AlBAs$_{2}$ (space group No. 115) | PBEsol on HSE06 bands + spin-orbit coupling (remark: doubtful) | hole mobility along the c axis at 300 K 759.7 cm²/(V s)